Computed values

## α-quartz SiO2, substitutional Cr impurity at the Si site (CrSi)
DFT (r2SCAN) results
on-site magnetic moment of Cr in the 0 charge state, integrated over the PAW sphere: 1.72 Bohr magnetons
on-site magnetic moment of Cr in the -1 charge state, integrated over the PAW sphere: 2.57 Bohr magnetons
on-site magnetic moment of Cr in the -2 charge state, integrated over the PAW sphere: 3.29 Bohr magnetons

## tetragonal MoSi2(112) slab with Si termination and a (CH3)3CN adsorbate layer, surface cell area 1.24 nm²
optB88-vdW//rev-vdW-DF2 results
remark: not checked against measurements
average formation energy per adsorbate at a coverage of 0.8 nm⁻², relative to gas-phase CH4, NH3 and H2: 1.59 eV
average formation energy per adsorbate at a coverage of 1.6 nm⁻², relative to gas-phase CH4, NH3 and H2: 1.62 eV
average formation energy per adsorbate at a coverage of 2.4 nm⁻², relative to gas-phase CH4, NH3 and H2: 1.77 eV
average formation energy per adsorbate at a coverage of 3.2 nm⁻², relative to gas-phase CH4, NH3 and H2: 1.97 eV
average formation energy per adsorbate at a coverage of 4.0 nm⁻², relative to gas-phase CH4, NH3 and H2: 2.32 eV

## pair of neutral Sc and Se atoms in vacuum, different orbitals for different spins, lowest state found
scalar-relativistic r²SCAN results
net unpaired electron count at an internuclear distance of 0.6 Å: 1
net unpaired electron count at an internuclear distance of 0.7 Å: 1
net unpaired electron count at an internuclear distance of 0.8 Å: 1
net unpaired electron count at an internuclear distance of 0.9 Å: 1
net unpaired electron count at an internuclear distance of 1 Å: 3
net unpaired electron count at an internuclear distance of 1.1 Å: 3

## the gas-phase dissociation ZnMeBr⁺ → ZnMe⁺ + Br
ωB97M-V//ωB97X-D3(BJ) results
remark: not checked against measurements
dissociation energy at 0 K: 1.18 eV

## Al3Sc (space group Pm-3m, No. 221), freestanding 0.61 nm (100) film, thickness 3 atomic layers, two Al-terminated surfaces, plus an ordered top-side N adlayer, areal density 6 at./nm², T = 300 K, I ∥ [011]
DFT (r2SCAN) results
remark: not checked against measurements
ballistic-limit G/W (chemical potential shift Δμ = -0.2 eV): 4.55 G₀/nm
ballistic-limit G/W (chemical potential shift Δμ = -0.1 eV): 3.65 G₀/nm
ballistic-limit G/W (chemical potential shift Δμ = +0.1 eV): 2.66 G₀/nm
ballistic-limit G/W (chemical potential shift Δμ = +0.2 eV): 2.76 G₀/nm

## gas-phase reaction e + CF3OCF3 → CF3OCF2 + F⁺ + 2e, parent molecule: bis(trifluoromethyl) ether
PBE0-D3(BJ)//ωB97X-D3(BJ) results
0 K thermochemical threshold energy: 22.65 eV

## model native oxide of Mo: a-MoO3, 4.1 OH nm⁻², reaction O-H* + HfCl4 → O-HfCl3* + HCl at a full inhibitor layer of aniline (bound by aniline + OH* → C6H6N* + H2O; 2.7 per nm²), supercell area 1.46 nm², p_gas = 10 Pa
transition-state theory on optB88-vdW//r²SCAN+rVV10 results
remark: not checked against measurements; a structure isn't fully relaxed; from a constrained structure, not a true saddle; one patch of a glass that a learned potential made; with estimated vibrations
common logarithm of the net per-site reaction rate in s⁻¹ at 150 °C, competition from other reactions ignored: 4.2
common logarithm of the net per-site reaction rate in s⁻¹ at 250 °C, competition from other reactions ignored: 4.1
common logarithm of the net per-site reaction rate in s⁻¹ at 350 °C, competition from other reactions ignored: 4.1

## gaseous MoMe, name: methylmolybdenum
PBE0-D3(BJ)//ωB97X-D3(BJ) results
remark: not checked against measurements
vertical ionization energy: 7.38 eV
adiabatic ionization energy: 7.35 eV
vertical first electron affinity: 0.33 eV
adiabatic electron affinity EA_ad: 0.36 eV
anion vertical detachment energy: 0.34 eV

## removal of one hydrogen atom from an isolated TaH2Cl molecule to leave TaHCl
CCSD(T)//ωB97X-D3(BJ) results
remark: not checked against measurements; a ground state's spin is unsure
0 K bond dissociation energy: 3.22 eV

## yttrium-doped tetragonal HfO2 (space group P42/nmc) with Y on 12.5% of its cation sites and compensating vacancies on 3.12% of its O sites, on a (111) polar-phase template at +2% epitaxial strain, in its own energetically favored orientation, one Hf28Y4O62 quasirandom configuration
HSE06 on r²SCAN+rVV10 geometries results
remark: not checked against measurements; the tetragonal cell is distorted, and is tetragonal only on average
computed E_gap (counting any defect levels): 5.87 eV

## solid Nb(NMe2)4Cl, hypothetical molecular crystal isostructural with its tantalum counterpart, space group P21/c, 4 formula units per primitive cell
rev-vdW-DF2 results
mass per unit volume: 1.441 g/cm³
length of the crystallographic unique axis: 11.488 Å

## a-InGaZnO4 (cooling rate 270 K/ps), O atom (bonded to 2 In and 2 Zn at 1.98 to 2.27 Å), pristine, quenched model 5
LAK on r²SCAN geometries results
remark: such values missed their lab check; a learned potential made the glass; the sign means little, as η is near 1
¹⁷O quadrupole coupling C_Q (eQV_zz/h): -1.18 MHz

## In-Ga-Zn oxide (amorphous, 3:1:1 metal atomic ratio), In atom (bonded to 7 O; to 5 O without the defect; 3.30 Å from the defect) at interstitial H (charge -1; as a hydroxyl; nearest metals Ga at 2.5 Å, In at 2.7 Å, In at 3.0 Å, In at 3.0 Å and In at 3.3 Å)
HSE06 on r²SCAN geometries results
remark: such values missed their lab check, which had only other elements; a learned potential made the glass; it may ionize in a larger cell; metals trap two of the electrons, and in HSE06 such forms are almost never as stable as charge +1; includes a lasting rearrangement of the glass; the sign means little, as η is near 1
C_Q (e²qQ/h) of ¹¹⁵In: -242 MHz

## S-site O2 substitutional in a freestanding trigonal-prismatic (2H) MoS2 monolayer
hybrid DFT (HSE06) results
remark: a lower bound, as the guest's own compounds aren't counted; not checked against measurements
energy of formation when neutral, molybdenum-rich, taking oxygen from O2 gas: -2.80 eV
energy of formation when neutral, sulfur-rich, taking oxygen from O2 gas: -1.34 eV

## SiO2/Si(001) (biaxial strain: 1.5%, compressive), Si atom (bonded to 1 O at 1.65 Å and 3 Si at 2.35 to 2.54 Å; 1.4 Å from the defect's centre; 0.9 Å into the Si from the interface) at an O vacancy (charge 0; 0.4 Å into the Si from the interface) in a stack
HSE06 ΔSCF results
remark: atoms' shifts narrowly missed their lab check; one small model of the interface; the frozen core made Si's shifts 12% too large in test molecules
Si 2p core-level shift relative to the mean binding energy inside defect-free Si: 1.16 eV

## the gas-phase dissociation HfCl2(NH2)⁻ → HfCl(NH2)⁻ + Cl
ωB97M-V//ωB97X-D3(BJ) results
remark: not checked against measurements
dissociation energy at 0 K: 5.43 eV

## indium zinc oxide (amorphous, 1 In per 1 Zn), O atom (bonded to 2 In and 2 Zn; 2.54 Å from the defect) at an O vacancy holding two H (charge 0; as two H on metals; the missing O was bonded to 2 In and 1 Zn; nearest metals Zn at 1.9 Å, In at 2.0 Å, In at 2.1 Å, In at 3.1 Å and In at 3.4 Å)
LAK on r²SCAN geometries results
remark: such values missed their lab check; a learned potential made the glass; includes a lasting rearrangement of the glass
¹⁷O quadrupole coupling C_Q (eQV_zz/h): -2.17 MHz

## a single Ir adatom on Mo(211)
r²SCAN+rVV10 results
remark: the program warned about an electronic state; the slab's magnetism may be an artefact
nearest-neighbour distance to Mo at the preferred adsorption site: 2.45 Å
perpendicular height over the clean surface's highest atom, in the most favorable site: 1.07 Å
q_Bader at the most stable adsorption site: -1.03 e
unsigned Hirshfeld spin moment of the adatom in its ground-state adsorption site: 0.01 Bohr magnetons

## Si, substitutional Nb (NbSi), overall spin moment 0 μB when the defect charge is +1, 1 μB when it is 0
DFT (r2SCAN) results
remark: such values missed their lab check
E(q = +1, R_eq of q = 0) − E(q = +1, R_eq of q = +1): 0.31 eV
E(q = 0, R_eq of q = +1) − E(q = 0, R_eq of q = 0): 0.28 eV

## reaction Ru(CH2CHCHCH2)(PhEt)* → Ru(PhEt)* + CH2CHCHCH2* on Ru(0001), PhEt: ethylbenzene
optB88-vdW//rev-vdW-DF2 results
remark: this method puts whole depositions too far uphill
reaction energy for separately adsorbed reactants and products: -0.86 eV

## amorphous Si3N4 with 4.3 NH2 and 4.3 NH per nm², reaction N-H* + Ru(cymene)(chd) → N-Ru(cymene)(chd·H)* (Ru(cymene)(chd) = (1,3-cyclohexadiene)(p-cymene)ruthenium) at a full inhibitor layer of acetic acid (bound by AcOH + NH2* → C2H3O2* + NH3; 4.3 per nm²), less one molecule per cell,, 1.16 nm² cell
ωB97M-V//r²SCAN+rVV10 results
remark: not checked against measurements; a spectator ligand has slipped on or left its metal; an unconfirmed saddle; its edge-sharing tetrahedra may be unusually reactive; one patch of a glass that a learned potential made; the slab has a lower form
apparent barrier (transition state vs. separated reactants): 1.40 eV
barrier height measured from the adsorbed state: 2.67 eV
shift of the transition-state energy by the inhibitor, inhibited less uninhibited surface, each at its best site: 0.47 eV

## HfO2 (Pbcn, SG 60), in-plane lattice fixed to the polar phase's (111) plane at +2% biaxial strain, most stable orientation of this phase
DFT (PBEsol) results
remark: not checked against measurements
shortest lattice parameter of the pseudocubic cell: 4.996 Å
intermediate-length cell edge in the pseudocubic setting: 5.176 Å
longest edge of the pseudocubic cell: 5.540 Å

## bulk Al2O3 (space group R-3c), etch reaction 1/2 Al2O3(s) + 3 HCl(g) + 2 PMe3(g) → AlCl3(PMe3)2(g) + 1.5 H2O(g)
ωB97M-V//r²SCAN+rVV10 results
remark: only r2SCAN+rVV10 has a lab check's verdict
overall reaction energy, normalised to the number of atoms removed: -0.75 eV

## In-Ga-Zn oxide (amorphous, 5:1:6 metal atomic ratio), O atom (bonded to 3 In; to 4 In without the defect; 2.91 Å from the defect) at an O vacancy holding one H (charge -1; as H on metal; the missing O was bonded to 1 In, 1 Ga and 1 Zn; nearest metals Ga at 1.8 Å, Zn at 2.1 Å, In at 2.7 Å, In at 3.0 Å and Zn at 3.0 Å)
DFT (r2SCAN) results
remark: not checked against measurements; a learned potential made the glass; it may ionize in a larger cell; metals trap two of the electrons, and in HSE06 such forms are almost never as stable as charge +1; includes a lasting rearrangement of the glass; without the cell's charged background, about 0.2 eV higher per unit of positive charge; with the core hole its sign may differ
O 1s XPS binding energy shift (initial-state approximation) referenced to the mean of all O sites in the defect-free film: 0.09 eV
O 1s binding energy shift in the initial-state approximation, relative to the same atom without the defect: 0.09 eV